DFT results

Crystal; Symmetry; Case; Theory; Remark; Result
orthorhombic In3AlP3As; #38; +1.2% biaxial strain in the (010) plane; r2SCAN+D3(BJ)-ATM; doubtful; total (electronic + ionic) dielectric constant 12
tetragonal germanium disulfide (GeS2); #122; -; HSE06; without LO-TO splitting; highest optical phonon frequency at Γ 411 cm-1
BaRh2Zn; R-3m; -; PBEsol; doubtful; "phonon-limited in-plane resistivity ρab at 300 K 41.36 μΩ-cm; 300 K lattice-scattering resistivity along c 135.8 μΩ-cm; electron-phonon coupling constant λ 0.237; electronic mean free path at T = 300 K 10.90 nm"
orthorhombic Ca2PtO4; #65; -; PBEsol; -; average electron effective mass 1.21 m_0
Y4FeRuNi2; I4/mmm; -2.25% biaxial strain in the (110) plane; PET-OMat-S (machine-learned potential); -; "E(ε) − E(0) 10.11 meV atom⁻¹; direction-averaged in-plane stress σip (positive for tension) -3.841 GPa"
Au2Cu2In; C2/m; -; r2SCAN+SOC; -; formation energy -0.1 eV per atom
Ca6SSe3Te2; C2/m; -; PBEsol; doubtful; average electron effective mass 0.36 m_0
tetragonal MgHg4Se2Te3; #119; -; HSE06; -; calculated band-gap energy 0.2 eV
cubic Tl4As3Bi; #215; -; HSE06; -; formation energy 0.1 eV per atom
orthorhombic Cu4TiTe2S2; #42; -; HLE17; -; calculated band-gap energy 1.1 eV
CaMg2PdPt; Cmcm; -; HSE06; -; calculated band-gap energy 0.0 eV
cubic Cs6OTe2; #225; -; r2SCAN; -; total (electronic + ionic) dielectric constant 10
trigonal RbPdO6Br; #149; -; GW (G0W0@HSE06); -; calculated minimum vertical band gap 4.084 eV
tetragonal RuNiCu; #107; -; rev-vdW-DF2; -; formation energy 0.2 eV per atom
SrSnSeO6; P312; -; MVS; doubtful; directional harmonic mean hole mass ⟨1/mh*⟩⁻¹ 4.590 m_0
tetragonal TiNi2Si2; #139; at 10 GPa; HSE06; -; volume per atom 12 A^3/atom